Simulation summary

Formula & System & Method & Unit cell dimension c [Å] & D_calc [g/cm^3] & Average nearest-neighbor distance [Å] & Shortest O–neighbor distance in the first coordination shell [Å] & Largest O–ligand distance in the first coordination shell [Å] & out-of-plane strain normal to (100) [%] & measured \\
\hline
tetragonal O₇Ru₂Sr₃ & -2.25% biaxial strain parallel to (100) & PBE & 20.01 & 6.122 & 2.101 & 1.941 & 2.015 & 1.452 & unstrained O7Ru2Sr3 (I4/mmm): a = 3.88, c = 20.68 Å \\